germanium (space group Im3̄m)
functional: WC
calculated VBM–CBM gap: 0.00 eV

PbTa₃ (space group I4̄2m), (110) in-plane biaxial strain of -4.5%
functional: DFT (r2SCAN)
D(E) averaged from about 0.4 eV below to about 0.4 eV above E_F: 0.649 states/eV per atom
energy relative to the unstrained structure: 52.63 meV atom⁻¹
half-trace of the in-plane stress tensor (compression negative): -6.657 GPa

Ta3Ni (space group Pm-3n)
functional: MACE-MPA-0 (machine-learned potential)
bulk modulus: 173 GPa

Al₃Ir₂PdZr₃ (space group P6̄2m)
functional: r2SCAN-L
calculated VBM–CBM gap: 0.00 eV

Al₅Ir₃Pt₂ (space group P4/mmm), (001) in-plane biaxial strain of -1%
functional: SCAN
D(E) averaged from about 0.2 eV below to about 0.2 eV above E_F: 0.243 states/eV per atom

Cl₆Hf₂Na (space group P3̄1m)
functional: hybrid DFT (HSE06)
D(E) averaged from about 0.2 eV below to about 0.2 eV above E_F: 0.698 states/eV per atom

F₃In₂N₃Sc₂ (space group C2)
functional: DFT (r2SCAN)
median optical transition energy: 6.013 eV

ClHOSr (space group P6₃mc), (112̄0) in-plane biaxial strain of +2.25%
functional: hybrid DFT (HSE06)
electron effective mass: 0.42 m0